Simulation summary

compound; space group; case; method; remark; tensile surface stress averaged over directions [N/m]
rhombohedral MgB9N (0001) surface; R-3m, rhombohedral; Mg termination above 3 B; r2SCAN; -; 1.4
tetragonal Ca5Au3 (110) surface; I4/mcm, tetragonal; a half layer of Ca4Au2 termination above Au; r2SCAN; -; 0.4
Hg2(H4TeO6)(H6TeO6)·2H2O; P-1; (-111) surface, ending in H over H, O and H2O2; r2SCAN+rVV10; -; 0.3
tetragonal Ba3RuO7 (100) surface; P4/mbm, tetragonal; Ba termination above O; r2SCAN; -; 1.2
alpha-titanium(II) oxide (010) surface; C2/m, monoclinic; TiO termination above TiO; r2SCAN; -; 2.9
tetragonal Zr4NiP (100) surface; P4/mcc, tetragonal; a half layer of P termination above Zr; r2SCAN; -; -0.3
FeB-type YNi (100) surface; Pnma, orthorhombic; Y termination above Ni; r2SCAN; -; 1.8
hexagonal digallium trisulfide (10-10) surface; P61, hexagonal; Ga termination above Ga3S6; r2SCAN; -; 0.1
hexagonal SrNiO3; P63/mmc; (10-10) surface, ending in Sr over O; r2SCAN+U; -; 1.0
cubic TiTa3C4 (110) surface; Pm-3m, cubic; a half layer of Ta2C2 termination above TiTaC2; r2SCAN; -; 2.2
tetragonal Sc3Zn5 (101) surface; I4/mmm, tetragonal; a half layer of Zn termination above Zn and Sc; r2SCAN; -; 1.3
orthorhombic Sr2GdO4 (101) surface; Pbam, orthorhombic; O termination above O and Sr; r2SCAN; -; -0.2
orthorhombic LiSrSb (101) surface; Pnma, orthorhombic; Sb termination above 2 Sr; r2SCAN+rVV10; -; 0.3
tetragonal Ca4InO5 (110) surface; I4/m, tetragonal; a half layer of InO termination above CaO; r2SCAN; -; 1.5
W2NiP3; C2/m; (100) surface, ending in half a plane of Ni over P; r2SCAN; -; 1.3
A15 Nb3Ir (111) surface; -; a half layer of Ir termination above 3 Nb; r2SCAN; -; 3.1
orthorhombic Co6Al5Si (001) surface; Cmmm, orthorhombic; a half layer of Al termination above 3 Co; r2SCAN; -; 3.3
triclinic silver(I) disulfate (010) surface; P-1, triclinic; O termination above O; r2SCAN; -; 0.5
tetragonal ScZrN2 (110) surface; P4/mmm, tetragonal; ScZrN2 termination above ScZrN2; r2SCAN; -; 3.1
trigonal chromium heminitride (10-10) surface; P-31m, trigonal; a half layer of Cr2N termination above Cr2N and Cr2N; r2SCAN; -; 0.3
tetragonal Ga2SbAs (001) surface; I-42d, tetragonal; a half layer of Ga termination above SbAs; r2SCAN+rVV10; -; 0.3
monoclinic Ga2Al3O8 (110) surface; C2/m, monoclinic; O termination above O and Ga; r2SCAN; -; 0.2
triclinic AgBiP2S6 (10-1) surface; P-1, triclinic; S termination above S, S, S and AgBi; r2SCAN+rVV10; -; 0.3
rhombohedral Ho7PtI12 (31-42) surface; R-3, rhombohedral; Ho termination above Ho5PtI12; r2SCAN+rVV10; 4f levels left out; 0.4
sudburyite (palladium monoantimonide); -; (0001) face, a half layer of Sb termination above Pd; r2SCAN; -; 1.8
monoclinic Ca4Ni2Zn3 (100) surface; C2/m, monoclinic; Ca termination above Zn; r2SCAN; -; 0.0
orthorhombic Mg6Sn2Ge (110) surface; Immm, orthorhombic; 3 Mg termination above Sn2Ge; r2SCAN; -; 0.4
tetragonal SrBiSe2F (112) surface; P4/nmm, tetragonal; SrSe termination above Bi; r2SCAN+rVV10; -; 0.2
trigonal YCuZnAs2 (11-20) surface; P3m1, trigonal; YCuZnAs2 termination above YCuZnAs2; r2SCAN; -; 0.6
tetragonal ScAg4 (110) surface; I4/m, tetragonal; Ag termination above Ag and Sc; r2SCAN; -; 0.9
Hf; P63/mmc; (10-10) surface, ending in half a plane of Hf over Hf; r2SCAN; -; 1.7
Ca2ScGaTe5; Cmc21; (010) surface, ending in ScTe over Te; r2SCAN+rVV10; -; 0.5